Calculated properties

compound & symmetry & theory & result & experimental value \\
\hline
CoCu₂O₄ & No. 227 & r2SCAN+U & CIE 1976 lightness 72; a* (CIELAB colour) -1; b* (CIELAB color) 1; chroma C* 2 & - \\
Y₂CaK₇B₁₅O₃₀ & No. 155 & r2SCAN shifted to the HSE06 gap & ordinary index no at 589 nm (E ⊥ c) 1.54; refractive index for 589 nm light polarised parallel to the c-axis 1.55 & - \\
In₃Zr₅Mg & No. 193 & r2SCAN meta-GGA & CIE 1976 lightness 77; a* (CIELAB colour) 2; b* (CIELAB color) -1; chroma C* 3 & - \\
AlCs₃P₂ & No. 14 & HSE06 hybrid DFT & calculated min. direct gap 1.83 eV; calculated Eg^SOC 1.81 eV & - \\
CaLaMgZn & P4mm & r2SCAN meta-GGA & unscreened plasma energy of the conduction electrons 3.31 eV; lowest bare plasma energy over all polarisations 2.91 eV; lowest plasmon energy ħω_pl 10.78 eV; plasmonic quality factor −ε1/ε2 at 633 nm 0.45; fraction of incident sunlight absorbed by an opaque specimen 36 %; daylight transmittance of a 10 nm film 29 % & - \\
Ba₂SiP₂ & No. 14 & r2SCAN+rVV10 & electron DOS effective mass 0.77 m_e; effective density of states for electrons at T = 300 K 1.7e+19 cm⁻³; energy separation to the next conduction band 0.30 eV; hole effective mass 0.77 m_e; density of states effective mass of holes 0.72 m_e; valence band effective density of states Nv at 300 K 1.5e+19 cm⁻³ & - \\
Ni₅Ti & No. 65 & r2SCAN meta-GGA & C44 127 GPa; C55 131 GPa; C66 130 GPa & - \\
SrPb2CdCl8 & P2/m & r2SCAN+rVV10 shifted to the HSE06 gap & RI at 589 nm (29° from the c axis) 1.92; n(589 nm) at 29° from the a axis 1.95; refractive index at 589 nm for light polarized along b 1.96 & - \\
Cu₂PuSi₂ & No. 139 & r2SCAN meta-GGA & maximum ρλ over the transport axes 56.3 ×10⁻¹⁶ Ω m² & - \\
IrLa₂Cl & No. 166 & r2SCAN+rVV10 & average volume of lanthanum atoms by Bader partitioning 23.9 Å^3; average volume of iridium atoms by Bader partitioning 32.9 Å^3; average volume of chlorine atoms by Bader partitioning 31.0 Å^3 & - \\
cubic diamond (C) & - & HSE06 hybrid DFT & calculated min. direct gap 7.00 eV; calculated Eg^SOC 5.30 eV & smallest direct gap = 7.4 eV (diamond, 300 K), band gap = 5.5 eV (diamond, 300 K) \\
Ho₄Po₃S₄ & No. 12 & r2SCAN+rVV10 & occupation n_5d per Ho atom 1.9; occupation n_6p per Po atom 4.3; VBM-referenced center of mass of the occupied Po 6p partial DOS -1.93 eV; occupation n_3p per S atom 4.7; VBM-referenced center of mass of the occupied S 3p partial DOS -2.84 eV & - \\
BiSn₃Pd₁₂ & No. 123 & r2SCAN meta-GGA & average volume of palladium atoms by Bader partitioning 16.3 Å^3; average volume of tin atoms by Bader partitioning 15.6 Å^3; average volume of bismuth atoms by Bader partitioning 18.6 Å^3 & - \\
C16H16N2O2 & P-1 & r2SCAN+rVV10 & distance between the nearest hydrogen and nitrogen atoms 1.02 Å; distance between the nearest carbon and hydrogen atoms 1.08 Å; distance between the nearest carbon and oxygen atoms 1.23 Å; dNN(C–C) 1.38 Å & - \\
PtIrRh₆ & No. 123 & r2SCAN meta-GGA & distance between the nearest rhodium and iridium atoms 2.68 Å; dNN(Rh–Rh) 2.68 Å; distance between the nearest rhodium and platinum atoms 2.70 Å & - \\
ZnBaF₄ & No. 36 & r2SCAN shifted to the HSE06 gap & zero-frequency electronic refractive index 1.52; optical permittivity ε_opt 2.31; refractive index at a wavelength of 589 nm 1.53; birefringence in the long-wavelength limit 0.017; birefringence (λ = 589 nm) 0.017; V-number 93 & refractive index = 1.5144 (at 589 nm, middle principal value) \\
In₄PdCe & No. 63 & r2SCAN meta-GGA & average Ce Bader charge 1.37 e; average Pd Bader charge -1.01 e; average In Bader charge -0.09 e & - \\
ZrMgSr₂S₅ & No. 36 & r2SCAN meta-GGA & bulk modulus divided by modulus of rigidity 1.54; longitudinal sound velocity 4.54 km s⁻¹; vt 2.68 km s⁻¹; average sound speed v_avg 2.97 km s⁻¹; Debye temperature 308 K; κ_min 0.67 W/(m·K) & - \\
Mg2Rh4GaSi & P4/mmm & r2SCAN meta-GGA & Drude plasma energy ħΩ_p 4.74 eV; Fermi velocity vF (rms) 7.92 ×10⁵ m/s; figure of merit ρ0λ 19.4 ×10⁻¹⁶ Ω m²; smallest principal plasma frequency 4.64 eV; maximum Drude plasma frequency 4.79 eV; resistivity × MFP along the best axis 19.0 ×10⁻¹⁶ Ω m² & - \\
Li3Y3SnS8 & R-3m & r2SCAN meta-GGA & calculated direct gap Eg,dir with spin-orbit coupling included 1.15 eV & - \\
Rh₄NiSr₂Sb₃ & No. 115 & r2SCAN meta-GGA & net spin moment 0.11 μB per atom & - \\
SnTi₃Hf₂ & No. 69 & r2SCAN meta-GGA & maximum ρλ over the transport axes 41.7 ×10⁻¹⁶ Ω m² & - \\
IrTaCa & No. 129 & r2SCAN meta-GGA & N(EF) including spin-orbit coupling 0.70 per eV per atom; cohesive energy Ec including the spin-orbit interaction 5.83 eV per atom & - \\
ordered Hf₀.₅Zr₀.₅Ir₃ & No. 123 & r2SCAN meta-GGA & unscreened plasma energy of the conduction electrons 6.00 eV; lowest plasmon energy ħω_pl 13.96 eV; fraction of incident sunlight absorbed by an opaque specimen 40 %; daylight transmittance of a 10 nm film 24 %; bandwidth of hyperbolic dispersion 0.00 eV; average imaginary part of the interband relative permittivity (800–2500 nm) 36 & - \\
Ca3La2Ir3O14 & C2/m & r2SCAN meta-GGA & lanthanum electric field gradient (Vzz) -24.0 ×10²¹ V/m²; EFG asymmetry parameter η at the La site 0.66; La quadrupolar coupling constant CQ (absolute value) 119 MHz; position of the highest-frequency peak in the lanthanum NQR spectrum 24.4 MHz & - \\
U₃FeNa₄N₈ & No. 12 & r2SCAN meta-GGA & b-axis hole effective mass 3.1 m_e; effective mass of holes at 3° to the c-axis 11 m_e & - \\
InAu₅Cu₄ & No. 123 & r2SCAN meta-GGA & unscreened plasma energy of the conduction electrons 7.87 eV; lowest bare plasma energy over all polarisations 7.00 eV; plasmonic quality factor −ε1/ε2 at 633 nm 1.8; fraction of incident sunlight absorbed by an opaque specimen 20 %; daylight transmittance of a 10 nm film 39 %; bandwidth of hyperbolic dispersion 0.00 eV & - \\
AcHS & No. 194 & r2SCAN shifted to the HSE06 gap & ordinary index no at 589 nm (E ⊥ c) 2.51; refractive index for 589 nm light polarised parallel to the c-axis 2.46 & - \\
K₂CdTe₂O₆ & No. 166 & r2SCAN meta-GGA & r2SCAN band gap before spin-orbit correction 3.98 eV & - \\
AlIrSc & No. 62 & r2SCAN meta-GGA & Im ε_inter at ħω = 3 eV 16; Im ε_inter at ħω = 5 eV 8.2 & - \\
Al₂GaNi₅ & No. 65 & r2SCAN meta-GGA & gallium electric field gradient (Vzz) 5.07 ×10²¹ V/m²; EFG asymmetry parameter η at the Ga site 0.08; Ga quadrupolar coupling constant CQ (absolute value) 20.9 MHz; position of the highest-frequency peak in the gallium NQR spectrum 10.5 MHz; aluminum electric field gradient (Vzz) 0.49 ×10²¹ V/m²; EFG asymmetry parameter η at the Al site 0.16 & - \\
In₃Co₂Y₃ & No. 38 & r2SCAN meta-GGA & mean Co spin moment together with the spin it induces in its surroundings 0.97 μ_B & - \\